compound & case & functional & remark & result \\
\hline
Si(OEt)4 adsorbed on hydroxylated anatase TiO2(001), with 4.7 terminal OH per nm² & adsorbed without dissociation, 0.78/nm² & HSE06-D3//r²SCAN+rVV10 & not checked against measurements; the real surface's reconstruction is left out & Ead (negative values indicate attraction to the surface) -1.80 eV \\
H2S adsorbed on bare Nb(110) & coverage 0.81 per nm², intact & RPBE & the same calculation in r2SCAN+rVV10 missed its lab check; at best metastable, as a reacted form is lower in r2SCAN+rVV10 & Ead (negative values indicate attraction to the surface) -0.62 eV \\
SiHMe3 adsorbed on hydroxylated hexagonal La2O3(0001), with 10.0 OH per nm² & adsorbed without dissociation, 0.83/nm² & rev-vdW-DF2//r²SCAN+rVV10 & not checked against measurements; one of several forms of this termination; the surface is metastable, as it has a lower form & Ead (negative values indicate attraction to the surface) -0.42 eV \\
AlMe2Cl adsorbed on bare 4H-SiC(11-20) & coverage 0.93 per nm², intact & RPA+rSE@PBEsol//r²SCAN+rVV10 & not checked against measurements; counts from the monomer, though the vapour can be largely dimers & Ead (negative values indicate attraction to the surface) -3.20 eV \\
CO adsorption on fluorinated bixbyite In2O3(111), bridging F coverage 3.4 nm⁻² & adsorbed without dissociation, 0.56/nm² & HSE06-D3//r²SCAN+rVV10 & not checked against measurements; a bond of the surface opens & Ead (negative values indicate attraction to the surface) -0.48 eV \\
acetic acid adsorbed on hydroxylated α-Al2O3(0001), with 15.3 bridging OH per nm² & adsorbed without dissociation, 0.73/nm² & r²SCAN+rVV10 & not checked against measurements & Ead (negative values indicate attraction to the surface) -1.03 eV \\
CHF3 adsorbed on OH-terminated amorphous InGaZnO4 (6.9 OH nm⁻²) & adsorbed without dissociation, 0.86/nm² & HSE06-D3//r²SCAN+rVV10 & not checked against measurements; one small patch, and a learned potential made the glass; the surface is metastable, as it has a lower form & Ead (negative values indicate attraction to the surface) -0.41 eV \\
(2,4-dimethylpentadienyl)(ethylcyclopentadienyl)ruthenium adsorbed on TiN(111), with a full layer of O in the places of the next N, and H on one O in three & adsorbed without dissociation, 1.08/nm² & vdW-DF2 & not checked against measurements; an idealized termination & Ead (negative values indicate attraction to the surface) -1.11 eV \\
SiF3 adsorbed on hydroxylated α-cristobalite SiO2(101) with 4.9 single Si–OH groups per nm² & adsorbed without dissociation, 0.61/nm² & rev-vdW-DF2//r²SCAN+rVV10 & the same calculation in r2SCAN+rVV10 missed its lab check; at best metastable, as a reacted form is lower in r2SCAN+rVV10 & Ead (negative values indicate attraction to the surface) -0.41 eV \\
H2O adsorbed on chlorinated monoclinic HfO2(-111), with 2.3 terminal Cl and 6.9 bridging Cl per nm² & coverage 0.76 per nm², intact & HSE06-D3//r²SCAN+rVV10 & not checked against measurements & Ead (negative values indicate attraction to the surface) -0.33 eV \\
B2H6 adsorbed on a freestanding MoS2 monolayer with one S vacancy per 16 top-layer S sites & adsorbed without dissociation, 0.72/nm² & HSE06-D3//r²SCAN+rVV10 & not checked against measurements & Ead (negative values indicate attraction to the surface) -0.39 eV \\
H2O2 adsorbed on bare Co(0001) & coverage 1.19 per nm², intact & RPBE & the same calculation in r2SCAN+rVV10 missed its lab check; at best metastable, as a reacted form is lower in r2SCAN+rVV10 & Ead (negative values indicate attraction to the surface) -0.10 eV \\
WCl6 adsorbed on clean cubic TaN(100) (distorted) & adsorbed without dissociation, 0.65/nm² & r²SCAN+rVV10 & this method missed its lab check; the thin slab distorts; the surface is metastable, as it has a lower form; at best metastable, as a reacted form is lower in r2SCAN+rVV10 & Ead (negative values indicate attraction to the surface) -6.14 eV \\
Ta(NMe2)5 adsorbed on bare Si(100), with buckled dimers (p(2×2)) & coverage 0.85 per nm², intact & ωB97M-V//r²SCAN+rVV10 & the same calculation in r2SCAN+rVV10 missed its lab check; partly dissociated, with a bond stretched by over 18%; at best metastable, as a reacted form is lower in r2SCAN+rVV10 & Ead (negative values indicate attraction to the surface) -2.47 eV \\
CpH adsorbed on Si-terminated HfSi(210) (axes b < c < a) & - & r²SCAN+rVV10//rev-vdW-DF2 & the same calculation in rev-vdW-DF2 missed its lab check & adsorption energy, with more negative values meaning stronger binding -1.24 eV; formation energy referenced to gas-phase CH4 and H2 5.52 eV \\
cyclo[CH(SiI3)CHCHCHCH] ring adsorbed on Si-terminated IrSi(011) (b < a < c setting) & - & rev-vdW-DF2 & this method missed its lab check & adsorption energy, with more negative values meaning stronger binding -1.96 eV; ΔE_form (ref. HI(g), SiH4(g), CH4(g), H2(g)) 1.85 eV \\
HfCl4 on freestanding 1L-WSe2 & adsorbed without dissociation, 0.66/nm² & RPA@PBEsol//r²SCAN+rVV10 & not checked against measurements & Ead (negative values indicate attraction to the surface) -0.41 eV \\
GaMe3 adsorbed on Ru(0001), with a full layer of H in fcc hollows & adsorbed without dissociation, 0.99/nm² & vdW-DF2 & not checked against measurements & Ead (negative values indicate attraction to the surface) -0.46 eV \\
MoOCl4 adsorbed on Mo(110) already carrying 10.7 Si adatoms per square nanometre & lateral cell area: 1.12 nm² & optB88-vdW//rev-vdW-DF2 & the same calculation in rev-vdW-DF2 missed its lab check on clean surfaces; the surface itself rearranges; an adsorbed state may be short-lived; it may split as it lands; a ligand has nearly left the adsorbed molecule & adsorption energy, with more negative values meaning stronger binding -2.66 eV; coverage-induced change in adsorption energy from the clean surface (positive if weaker) 3.32 eV \\
SiH3N(C(CH3)(NCH3))(CH3) adsorbed on the Si-terminated (111) surface of CoSi2 & - & optB88-vdW//rev-vdW-DF2 & the same calculation in rev-vdW-DF2 missed its lab check & adsorption energy, with more negative values meaning stronger binding -1.17 eV; ΔE_form (ref. CH4(g), NH3(g), SiH4(g), H2(g)) 3.01 eV \\
Ti(NMe2)4 adsorbed on bare Ge(100), with buckled dimers (p(2×2)) & adsorbed without dissociation, 0.78/nm² & RPBE-D3//r²SCAN+rVV10 & the same calculation in r2SCAN+rVV10 missed its lab check & Ead (negative values indicate attraction to the surface) -1.50 eV \\
SiMe3Cl adsorbed on bare β-Ga2O3(010) & coverage 0.73 per nm², intact & ωB97M-V//r²SCAN+rVV10 & not checked against measurements; the surface is metastable, as it has a lower form; at best metastable, as a reacted form is lower in r2SCAN+rVV10 & Ead (negative values indicate attraction to the surface) -1.16 eV \\
TaCl5 adsorbed on bare monoclinic ZrO2(-111) & coverage 0.75 per nm², intact & HSE06-D3//r²SCAN+rVV10 & not checked against measurements & Ead (negative values indicate attraction to the surface) -3.78 eV \\
CH3CCH* on the Si-terminated RhSi(011) surface (MnP structure type, axes b < a < c) & - & r²SCAN+rVV10//rev-vdW-DF2 & the same calculation in rev-vdW-DF2 missed its lab check & adsorption energy, with more negative values meaning stronger binding -2.29 eV; formation energy referenced to gas-phase CH4 and H2 3.01 eV \\
CF2 on the GaN(0001) surface with 3/4 ML NH2 and 1/4 ML NH3 on the top Ga atoms & adsorbed without dissociation, 0.95/nm² & r²SCAN+rVV10 & not checked against measurements; the slab has an unscreened polarization field; at best metastable, as a reacted form is lower in r2SCAN+rVV10 & Ead (negative values indicate attraction to the surface) -0.75 eV \\
WOF3 on tetragonal WSi2(112) with Si termination & - & rev-vdW-DF2 & this method missed its lab check; some starts fell apart, so it may be short-lived & adsorption energy, with more negative values meaning stronger binding -3.36 eV; formation energy w.r.t. W(s) + HF(g) + H2O(g) + H2(g) -3.28 eV \\
HMe-amd adsorbed on Ni/Si-terminated NiSi(111) & HMe-amd: N,N'-dimethylacetamidine & rev-vdW-DF2 & this method missed its lab check & adsorption energy, with more negative values meaning stronger binding -2.46 eV; formation energy E_f with respect to gaseous CH4, NH3 and H2 2.09 eV \\
PtF5_ads on platinum (111) & - & RPBE//rev-vdW-DF2 & the same calculation in rev-vdW-DF2 missed its lab check & adsorption energy, with more negative values meaning stronger binding -2.23 eV; E_f [reference phases: Pt(s), HF(g), H2(g)] 5.37 eV \\
N(CH3)3_ads on copper (111) & - & optB88-vdW//rev-vdW-DF2 & the same calculation in rev-vdW-DF2 missed its lab check & adsorption energy, with more negative values meaning stronger binding -0.92 eV; formation energy E_f with respect to gaseous CH4, NH3 and H2 1.69 eV \\
AlH2(CH3) adsorbed on the Al/Co-terminated CoAl(110) surface & - & optB88-vdW//rev-vdW-DF2 & the same calculation in rev-vdW-DF2 missed its lab check & adsorption energy, with more negative values meaning stronger binding -3.50 eV; E_f [reference phases: Al(s), CH4(g), H2(g)] -2.10 eV \\
atomic chlorine adsorbed on CoSi(100) exposing both Co and Si atoms & - & rev-vdW-DF2 & this method missed its lab check & adsorption energy, with more negative values meaning stronger binding -3.45 eV; formation energy referenced to gas-phase HCl and H2 -1.17 eV \\
H2O/β-Si3N4(0001) with 6.0 F nm⁻² and 6.0 NH nm⁻² & adsorbed without dissociation, 0.67/nm² & r²SCAN+rVV10 & not checked against measurements & Ead (negative values indicate attraction to the surface) -0.44 eV \\